{"formula": "CaAsN", "sg": "P2_1/m", "xc": "r2SCAN", "11 component of the elastic stiffness tensor in Voigt notation [GPa]": 128, "12 component of the elastic stiffness tensor in Voigt notation [GPa]": 37.6, "13 component of the elastic stiffness tensor in Voigt notation [GPa]": 39.9, "22 component of the elastic stiffness tensor in Voigt notation [GPa]": 96.4, "23 component of the elastic stiffness tensor in Voigt notation [GPa]": 56.4, "33 component of the elastic stiffness tensor in Voigt notation [GPa]": 128}